{"compound": "amorphous InGaZnO4", "system": "O atom (bonded to 3 In; 3.41 Å from the defect) at an O vacancy holding two H (charge 0; as two H on metals; the missing O was bonded to 2 Ga and 1 Zn; nearest metals Ga at 1.9 Å, Zn at 2.1 Å, Ga at 2.5 Å, Ga at 3.1 Å and Zn at 3.4 Å)", "method": "HSE06 on r2SCAN geometries", "remark": "such values missed their lab check; a learned potential made the glass", "C_Q(¹⁷O) [MHz]": 5.08}
{"compound": "the reaction H2O* + F* → HF* + OH* on Ru(0001)", "method": "RPBE//rev-vdW-DF2", "remark": "not checked against measurements", "reaction energy with each species adsorbed separately [eV]": 0.29}
{"compound": "amorphous In-Ga oxide (In:Ga = 1:5)", "system": "O atom (neighbours Ga at 1.85 Å (which has 4 O), Ga at 1.90 Å (3 O), Ga at 1.96 Å (5 O); 3.2 Å from the defect) at an O vacancy holding one H (charge 0; as H on metal; the missing O was bonded to 1 In and 3 Ga; nearest metals Ga at 1.9 Å, Ga at 2.1 Å, In at 2.3 Å, Ga at 2.3 Å and In at 3.5 Å)", "method": "LAK on r2SCAN geometries", "remark": "not checked against measurements; a learned potential made the glass; it may ionize in a larger cell; this form is never the stable one in HSE06", "¹⁷O isotropic hyperfine coupling constant [MHz]": -108, "smallest-magnitude principal component of the oxygen-17 hyperfine interaction [MHz]": -99.0, "¹⁷O hyperfine coupling A_yy (intermediate-magnitude principal value) [MHz]": -99.0, "largest-magnitude principal value of the ¹⁷O hyperfine tensor [MHz]": -125}
{"compound": "Ta(CH3)* → Ta* + CH3* step on silicon-terminated TaSi2(10-12)", "method": "harmonic transition-state theory on rev-vdW-DF2", "remark": "this method missed its lab check on barriers; an earlier saddle may be higher; no saddle, and the path may rise further", "log10(k_f/s⁻¹) at 200 °C": 6.6, "log10(k_f/s⁻¹) at 300 °C": 7.5, "log10(k_f/s⁻¹) at 400 °C": 8.1, "lg(k_rev/s⁻¹) at 300 °C, site-normalised, unit coverages": 13.0}
{"compound": "gaseous [Lu(OEt)3]2", "method": "PBE0-D3(BJ)", "shortest Lu-O distance, centre to ligand [Å]": 1.990, "r_max(Lu–O), central atom to ligand [Å]": 2.200, "IAO charge on the central Lu [e]": 1.27, "atoms-in-molecules (AIM) charge of the central Lu atom [e]": 2.21, "separation of the two central atoms [Å]": 3.407}
{"compound": "clean NiSi(010) (Pnma setting, b the shortest axis)", "system": "surface Ni atom (bonded to 5 Si, and to Al of the adsorbate; 0.1 Å below the adsorbate-free surface's top heavy atom) beside reacted AlEt3 (split into C4H10Al (on Ni) and C2H5 (on Si)), coverage = 0.89/nm2", "method": "PBEsol ΔSCF on r2SCAN+rVV10 geometries", "remark": "its lab check passed, but had no case like this; the thin slab distorts; the surface is metastable, as it has a lower form; its calibration, in a metal, may not carry over; other products may be lower", "E_B(Ni 2p3/2) (E_F = 0, calibrated to one experimental line) [eV]": 853.14}
{"compound": "the gas-phase reaction MoCl5 + H2O → MoCl4(OH) + HCl", "method": "ωB97M-V//PBE0-D3(BJ)", "remark": "not checked against measurements; the barrier from the reactants' complex may be much higher", "ΔH‡ (298 K), one step, relative to separated reactants [kJ/mol]": 17.7, "single-step Gibbs energy of the transition state relative to separated reactants at 298 K and 1 bar [kJ/mol]": 61, "single-step Gibbs energy of the transition state relative to separated reactants at 500 K and 1 bar [kJ/mol]": 91, "single-step Gibbs energy of the transition state relative to separated reactants at 700 K and 1 bar [kJ/mol]": 120}
{"compound": "the gas-phase abstraction Co(tmeda)Cl2 + SiH3 → Co(tmeda)Cl + SiH3Cl", "system": "tmeda: tetramethylethylenediamine", "method": "ωB97M-V//ωB97X-D3(BJ)", "Eckart κ(T) for the highest transition state at T = 100 °C": 1, "Eckart κ(T) for the highest transition state at T = 200 °C": 1, "Eckart κ(T) for the highest transition state at T = 300 °C": 1, "Eckart κ(T) for the highest transition state at T = 400 °C": 1}
{"compound": "amorphous Ga-Zn oxide (Ga:Zn = 5:1)", "system": "Ga atom (bonded to 5 O; 3.43 Å from the defect) at interstitial H (charge +1; as a hydroxyl; nearest metals Ga at 2.5 Å, Zn at 2.6 Å, Ga at 2.8 Å, Ga at 3.4 Å and Zn at 3.5 Å)", "method": "LAK on r2SCAN geometries", "remark": "such values missed their lab check; a learned potential made the glass; includes a lasting rearrangement of the glass; the sign means little, as η is near 1", "NQCC C_Q for Ga-71 [MHz]": -10.7}
{"compound": "ZrO2 (Pca2₁) doped with Ge at 6.25% of the cation sublattice", "system": "(111) thin film, 0% epitaxial strain, one Zr30Ge2O64 SQS supercell, lowest unconstrained path found for ferroelectric switching of 32 f.u.", "method": "HSE06 on r2SCAN+rVV10 geometries", "calculated VBM–CBM gap (at the transition state) [eV]": 5.6}
{"compound": "gas-phase DEA channel FeI2(CO)3 + e⁻ → FeI2(CO)2⁻ + CO", "method": "PBE0-D3(BJ)//ωB97X-D3(BJ)", "remark": "not checked against measurements; a ground state's spin is unsure", "thermochemical onset at 0 K [eV]": -2.52}
{"compound": "amorphous TiO2 with 4.1 OH per nm²", "system": "reaction O-H* + Ru(acac)3 → O-Ru(acac)2* + Hacac (Ru(acac)3 = tris(acetylacetonato)ruthenium), 1.46 nm² cell, gas at 10 Pa", "method": "transition-state theory on rev-vdW-DF2//r2SCAN+rVV10", "remark": "this method missed its lab check on sticking probabilities; a lower, reacted state exists; an upper limit; one patch of a glass that a learned potential made; the saddle covers only part of the step", "log10 of the site-normalized net reaction rate in s⁻¹ at 150 °C, with competing channels neglected": -5.4, "log10 of the site-normalized net reaction rate in s⁻¹ at 250 °C, with competing channels neglected": -5.2, "log10 of the site-normalized net reaction rate in s⁻¹ at 350 °C, with competing channels neglected": -5.0, "log10 of the site-normalized net reaction rate in s⁻¹ at 450 °C, with competing channels neglected": -4.9}
{"compound": "SiO2/4H-SiC stack with (0001) and (000-1) interfaces (model 2)", "system": "C dangling bond (backed by three Si) (charge -1; 0.8 Å into the 4H-SiC from the interface at the C face (000-1) of 4H-SiC; nearest its centre are C at 0.0 Å, Si at 1.8 Å and Si at 1.8 Å) in a stack", "method": "PBEsol on HSE06 geometries", "remark": "atoms' shifts narrowly missed their lab check; one small model of the interface", "initial-state contribution to the defect-induced C 1s binding-energy shift ΔE_B, averaged over 4 atoms 3.1 Å from the defect center (algebraically higher of 2 distinct shifts at that distance) [eV]": -0.55, "defect-induced O 1s core-level binding energy shift (initial-state approximation, mean of 2 atoms at 3.2 Å from the defect centre) [eV]": -0.53}
{"compound": "monoclinic hafnium(IV) oxide", "system": "Va_Hf, charge -1, spin 1/2, about C1 symmetry, nucleus: Hf with 7 O at 2.05 to 2.24 Å, 5.77 Å from the atom with the most spin", "method": "HSE", "remark": "the state is in doubt; the isotropic part lacks core polarization", "isotropic hyperfine coupling constant of ¹⁷⁷Hf [MHz]": 1.07, "b(¹⁷⁷Hf) in A∥ = a + 2b [MHz]": 0.09}
{"compound": "O at the asymmetric 35.4° grain boundary (1 -4 1)/(-11 -4 5) (Σ27) in bcc Mo", "system": "lowest-energy solute arrangement identified, 1.58 per nm²", "method": "LAK + Landauer transport", "remark": "the same calculation in r2SCAN missed its lab check on pure metals' clean boundaries; the solute changed the boundary's structure", "increase in resistance-area product over the clean boundary [fΩ m²]": 0.108, "RA product [fΩ m²]": 1.10, "mean electron reflectivity seen from the (1 -4 1) grain [%]": 56.9, "mean electron reflectivity seen from the (-11 -4 5) grain [%]": 56.1, "ballistic Landauer conductance per unit area [×10¹⁵ S/m²]": 0.5116}
{"compound": "α-cristobalite SiO2(101) with 4.9 Q3 silanols (single Si-OH) per nm²", "system": "reaction O-VOCl2* + H2O → O-VOCl(OH)* + HCl (co-reactant's ligand exchange; following O-H* + VOCl3 → O-VOCl2* + HCl; the grafted V is bonded to one O of the surface), surface cell area 1.63 nm²", "method": "transition-state theory on HSE06-D3(BJ)//r2SCAN+rVV10", "remark": "r2SCAN+rVV10 missed its lab check on barriers; the products lie above the transition state", "log10(k/s⁻¹) from the adsorbed state at 300 °C": 6.5, "log10(k/s⁻¹) from the adsorbed state at 400 °C": 7.2}
{"compound": "zinc blende phase of Ga0.75Sc0.25N with 2.08% of the cations and 2.08% of the N atoms removed to form compensating vacancies", "system": "fully relaxed, single Ga35Sc12N47 SQS", "method": "HSE06 on r2SCAN+rVV10 geometries", "remark": "this method missed its lab check", "calculated VBM–CBM gap (counting any defect levels) [eV]": 1.8}
{"compound": "clean GaN(000-1)-(2×2) with Ga adatoms", "system": "reaction N2H4(g) → N2H3* + H* (dissociative adsorption; N2H3 goes to the Ga adatom and H to the N rest atom) at an adatom and the nearest rest atom (bare Ga and bare N), surface cell area 1.05 nm²", "method": "r2SCAN+rVV10", "Bader charge on the reacting Ga atom in the transition state [e]": 1.53, "Bader charge on the reacting H atom in the transition state [e]": 0.49}
{"compound": "pristine CoSi2(111) terminated by a complete Si–Co–Si triple layer", "system": "C atom (in C3H5O; bonded to 2 H and 2 C) of reacted EtCOOH (split into C3H5O (on Co and Si) and OH (on Si)), coverage = 0.91/nm2", "method": "r2SCAN on r2SCAN+rVV10 geometries", "remark": "other products may be lower", "ground-state partial charge on C from Bader analysis [e]": 0.06, "atoms-in-molecules (AIM) charge on C with the core vacancy present and its charge counted [e]": -1.08, "Bader electron gain ΔN of the adsorbate in response to core ionization (overestimates the transferred charge)": 0.58}
{"compound": "SiBr3* → SiBr2* + Br* on the Si-terminated tetragonal MoSi2(112) surface", "method": "optB88-vdW//rev-vdW-DF2", "remark": "the same calculation in rev-vdW-DF2 missed its lab check; the saddle has no imaginary mode on a rigid slab; the saddle is mainly another motion than the bond's breaking", "activation energy from the adsorbed reactant [eV]": 0.22}
{"compound": "amorphous phase of In-Ga-Zn-O with 4:2:3 cation stoichiometry", "system": "Ga atom (bonded to 4 O; 3.26 Å from the defect) at an O vacancy holding two H (charge +2; as one H on metal and a hydroxyl; the missing O was bonded to 1 In, 1 Ga and 2 Zn; nearest metals Ga at 1.8 Å, Zn at 2.1 Å, In at 2.5 Å, Zn at 2.9 Å and Zn at 3.5 Å)", "method": "HSE06 on r2SCAN geometries", "remark": "such values missed their lab check; a learned potential made the glass", "NQCC C_Q for Ga-71 [MHz]": 13.5}
{"compound": "Al(C2H3O2)2(H2O)4+ + C2H3O2- = Al(C2H3O2)3(H2O)3 + H2O (aqueous)", "system": "ligand, in any protonation state: acetate", "method": "ωB97M-V/SMD//B3LYP-D4 with no outer waters", "remark": "this method missed its lab check; the method's mean absolute error on like measurements is 8.1 log units", "log K for binding at 25 °C": 9.6, "standard molar Gibbs energy of reaction at 25 °C [kJ/mol]": -54.7}
{"compound": "polar orthorhombic (Pca21) HfO2 with Si on 6.25% of the cation sites", "system": "clamped to the polar phase's (001) plane at -3% biaxial strain, in its own lowest orientation, one quasi-random Hf30Si2O64 cell", "method": "r²SCAN", "remark": "not checked against measurements", "smallest pseudocubic lattice constant [Å]": 4.847, "intermediate-length cell edge in the pseudocubic setting [Å]": 5.139, "length of the longest pseudocubic cell edge [Å]": 5.299}
{"compound": "reaction CoH(PF3)4(g) + AlH3(N(CH3)3)(g) → CoAl(s) + N(CH3)3(g) + 4 PF3(g) + 2 H2(g)", "method": "ωB97M-V with measured sublimation enthalpies and rev-vdW-DF2's formation energy of the solid", "remark": "this method missed its lab check", "ΔH_rxn(298 K) [eV]": -0.24}